## Ca2CrSbO6 (P21/c)
DFT (PBEsol) results
lowest optical phonon at the zone centre (negative if imaginary): 111.9 cm⁻¹

## Sr4Ag (I4/m)
PET-OMat-S (machine-learned potential) results
lowest optical phonon at the zone centre (negative if imaginary): 40.30 cm⁻¹

## CrFe5Ni6 (C2/m)
PET-OMat-S (machine-learned potential) results
lowest optical phonon at the zone centre (negative if imaginary): 119.3 cm⁻¹

## VNbO4 (P-421m)
PET-OMat-S (machine-learned potential) results
lowest optical phonon at the zone centre (negative if imaginary): 85.91 cm⁻¹

## Sn2GeSiO8 (Imm2)
DFT (PBEsol) results
lowest optical phonon at the zone centre (negative if imaginary): 125.2 cm⁻¹

## Rh3CuZn2 (Cmmm)
DFT (PBEsol) results
lowest optical phonon at the zone centre (negative if imaginary): 22.80 cm⁻¹

## Hf4MnRh3 (P4/mmm)
MACE-MPA-0 (machine-learned potential) results
lowest optical phonon at the zone centre (negative if imaginary): 49.97 cm⁻¹

## BaCa2Au2 (I4/mmm)
SevenNet-0 (machine-learned potential) results
lowest optical phonon at the zone centre (negative if imaginary): 31.57 cm⁻¹

## Ag5Cu (Cm)
PET-MAD-S 1.6 (machine-learned potential) results
lowest optical phonon at the zone centre (negative if imaginary): 42.97 cm⁻¹

## Sc2As (P4/nmm)
DFT (PBEsol) results
lowest optical phonon at the zone centre (negative if imaginary): 120.7 cm⁻¹

## HgP2 (P63/mmc)
MACE-MPA-0 (machine-learned potential) results
lowest optical phonon at the zone centre (negative if imaginary): 12.03 cm⁻¹

## Co2PtAl3 (P4/mmm)
DFT (PBEsol) results
lowest optical phonon at the zone centre (negative if imaginary): 79.74 cm⁻¹